First-principles data

DFT (PBE) predicts that neutral Li in an interstitial position (Li_i) in Al3N2P [Imm2] (supercell size: 30 atoms) (remark: doubtful) has a net spin moment of the cell of 0.180 μB and a largest spin moment on one atom of 0.002 μB.